Calculated properties

Task: estimate the HSE06 with independent particles result for monoclinic K₃NaCr₂O₈.
Answer: constringence from HSE06 hybrid-functional bands 20.3, ε∞ (HSE06-IPA) 3.33 and HSE06 absorption coefficient at 193 nm 51.52 per μm